Computed values

the reaction Ru(Me-amd)2* + H* → Ru(Me-amd)* + HMe-amd* on Ru(0001), HMe-amd: N,N'-dimethylacetamidine, Me-amd: N,N'-dimethylacetamidinate by RPBE//rev-vdW-DF2 (remark: the path may rise further; a much lower path may exist; only an estimate, as no saddle converged) → activation barrier with respect to the separately adsorbed reactants 0.95 eV
MgO [Fm-3m], interstitial H, in its lowest form at each charge by DD-r²SCAN (remark: not checked against measurements) → lowest principal elastic dipole moment at charge +1 and EF = Ev (positive sign: defect expands the lattice) 1.4 eV, intermediate principal component of the defect elastic dipole in charge state +1, Fermi energy at the valence-band maximum, positive for a defect that expands the host 6.8 eV, maximum principal elastic dipole, charge +1, EF − E_VBM = 0 (positive for expansion) 6.8 eV